DFT results

Ti2Rh (#139) was studied in DFT-r2SCAN (remark: not checked against measurements), where its Fermi surface area (both spin channels included) equals 20.4 Å⁻², its ⟨vF⟩ equals 4.89 ×10⁵ m/s and its density of states at the Fermi level equals 0.397 states/(eV atom).

L21 Pd2HfAl was studied in DFT-PBEsol (remark: not checked against measurements; the lattice has imaginary phonons at 295 K in one or more functionals), where its Fermi surface area (both spin channels included) equals 28.1 Å⁻², its ⟨vF⟩ equals 5.16 ×10⁵ m/s and its density of states at the Fermi level equals 0.575 states/(eV atom).

Mo was studied in r2SCAN+SOC (remark: not checked against measurements), where its Fermi surface area (both spin channels included) equals 48.4 Å⁻², its ⟨vF⟩ equals 9.49 ×10⁵ m/s and its density of states at the Fermi level equals 0.540 states/(eV atom).

Cu3Au-type VIr3 was studied in TASK (remark: not checked against measurements), where its Fermi surface area (both spin channels included) equals 28.6 Å⁻², its ⟨vF⟩ equals 7.18 ×10⁵ m/s and its density of states at the Fermi level equals 0.403 states/(eV atom).

PtPb (#194) was studied in LAK (remark: not checked against measurements), where its Fermi surface area (both spin channels included) equals 29.8 Å⁻², its ⟨vF⟩ equals 9.71 ×10⁵ m/s and its density of states at the Fermi level equals 0.491 states/(eV atom).

LuGa3 (#221) was studied in DFT-PBEsol (remark: not checked against measurements), where its Fermi surface area (both spin channels included) equals 33.7 Å⁻², its ⟨vF⟩ equals 9.94 ×10⁵ m/s and its density of states at the Fermi level equals 0.427 states/(eV atom).

ScCo2Si2 (I4/mmm) was studied in DFT-HSE06 (remark: not checked against measurements; this method has a lower state, which isn't used), where its Fermi surface area (both spin channels included) equals 20.5 Å⁻², its ⟨vF⟩ equals 7.44 ×10⁵ m/s and its density of states at the Fermi level equals 0.238 states/(eV atom).

Within DFT-PBEsol, CuAl2-type AgIn2 (remark: not checked against measurements) is found to have a Fermi surface area (both spin channels included) of 32.7 Å⁻², a ⟨vF⟩ of 12.7 ×10⁵ m/s and a density of states at the Fermi level of 0.376 states/(eV atom).

Within LAK, Ni3Sn (P63/mmc) (remark: not checked against measurements) is found to have a Fermi surface area (both spin channels included) of 23.9 Å⁻², a ⟨vF⟩ of 4.19 ×10⁵ m/s and a density of states at the Fermi level of 0.533 states/(eV atom).

Within DFT-PBEsol, Zr4Al3 (P6/mmm) (remark: not checked against measurements) is found to have a Fermi surface area (both spin channels included) of 19.8 Å⁻², a ⟨vF⟩ of 5.04 ×10⁵ m/s and a density of states at the Fermi level of 0.532 states/(eV atom).

Within r2SCAN (VASP), B2 PdIn (remark: not checked against measurements) is found to have a Fermi surface area (both spin channels included) of 33.8 Å⁻², a ⟨vF⟩ of 11.9 ×10⁵ m/s and a density of states at the Fermi level of 0.307 states/(eV atom).

Within r2SCAN+SOC, cubic Laves phase Al2La (remark: not checked against measurements) is found to have a Fermi surface area (both spin channels included) of 18.4 Å⁻², a ⟨vF⟩ of 4.73 ×10⁵ m/s and a density of states at the Fermi level of 0.613 states/(eV atom).

NbIr (#123) was studied in r2SCAN+SOC (remark: not checked against measurements; the lattice has imaginary phonons at 295 K in one or more functionals), where its Fermi surface area (both spin channels included) equals 50.7 Å⁻², its ⟨vF⟩ equals 7.17 ×10⁵ m/s and its density of states at the Fermi level equals 0.767 states/(eV atom).

full-Heusler Au2ScAl was studied in r2SCAN+SOC (remark: not checked against measurements; the lattice has imaginary phonons at 295 K in one or more functionals), where its Fermi surface area (both spin channels included) equals 28.3 Å⁻², its ⟨vF⟩ equals 8.07 ×10⁵ m/s and its density of states at the Fermi level equals 0.451 states/(eV atom).

Heusler Cu2ZrAl was studied in DFT-r2SCAN (remark: not checked against measurements), where its Fermi surface area (both spin channels included) equals 24.8 Å⁻², its ⟨vF⟩ equals 7.54 ×10⁵ m/s and its density of states at the Fermi level equals 0.306 states/(eV atom).

Within DFT-r2SCAN, Li2Pd (#191) (remark: not checked against measurements; the lattice has imaginary phonons at 295 K in one or more functionals) is found to have a Fermi surface area (both spin channels included) of 24.0 Å⁻², a ⟨vF⟩ of 9.57 ×10⁵ m/s and a density of states at the Fermi level of 0.226 states/(eV atom).

CaAg2Ge2 (I4/mmm) was studied in RPBE (remark: not checked against measurements), where its Fermi surface area (both spin channels included) equals 19.2 Å⁻², its ⟨vF⟩ equals 8.84 ×10⁵ m/s and its density of states at the Fermi level equals 0.300 states/(eV atom).

Within DFT-HSE06, V2B3 (#63) (remark: not checked against measurements) is found to have a Fermi surface area (both spin channels included) of 29.7 Å⁻², a ⟨vF⟩ of 5.29 ×10⁵ m/s and a density of states at the Fermi level of 0.320 states/(eV atom).

Within r2SCAN+SOC, L12 ZrRh3 (remark: not checked against measurements) is found to have a Fermi surface area (both spin channels included) of 41.1 Å⁻², a ⟨vF⟩ of 5.60 ×10⁵ m/s and a density of states at the Fermi level of 0.814 states/(eV atom).

Within DFT-HSE06, LiAg2Al (#225) (remark: not checked against measurements) is found to have a Fermi surface area (both spin channels included) of 35.0 Å⁻², a ⟨vF⟩ of 14.3 ×10⁵ m/s and a density of states at the Fermi level of 0.239 states/(eV atom).

Within DFT-r2SCAN, CaF2-type NiSi2 (remark: not checked against measurements) is found to have a Fermi surface area (both spin channels included) of 22.2 Å⁻², a ⟨vF⟩ of 8.11 ×10⁵ m/s and a density of states at the Fermi level of 0.272 states/(eV atom).

Within r2SCAN+SOC, AlB2-type VB2 (remark: not checked against measurements) is found to have a Fermi surface area (both spin channels included) of 42.1 Å⁻², a ⟨vF⟩ of 5.64 ×10⁵ m/s and a density of states at the Fermi level of 0.403 states/(eV atom).

Within r2SCAN+SOC, Heusler Pd2ZrAl (#225) (remark: not checked against measurements; the lattice has imaginary phonons at 295 K in one or more functionals) is found to have a Fermi surface area (both spin channels included) of 27.1 Å⁻², a ⟨vF⟩ of 4.84 ×10⁵ m/s and a density of states at the Fermi level of 0.636 states/(eV atom).

Within DFT-PBEsol, Mg2Cu (#70) (with a the shortest axis and c the longest) (remark: not checked against measurements) is found to have a Fermi surface area (both spin channels included) of 23.2 Å⁻², a ⟨vF⟩ of 9.23 ×10⁵ m/s and a density of states at the Fermi level of 0.296 states/(eV atom).